TASK run on chalcopyrite CuGaS2 in I-42d, tetragonal finished: calculated offset of the lowest direct gap above the band gap from the TASK meta-GGA = 0.00 eV
r²SCAN run on Ba2Sr3Pd (001) in Immm, orthorhombic finished: surface energy σ = 0.34 J/m²
r²SCAN run on Y4As3S in I4/mmm, tetragonal finished: photon-energy span of the optically clear window above the lowest-lying plasmon mode = 0.26 eV, photon-energy span of the hyperbolic band = 0.00 eV, chroma = 4, color coordinate L* = 62, red–green coordinate a* = -2, b* color value (+ yellow, − blue) = -3
r2SCAN+U+rVV10 run on Li7W5O16 in Cm, monoclinic (remark: the magnetic order is undecided) finished: total magnetic moment per atom = 0.04 Bohr magnetons per atom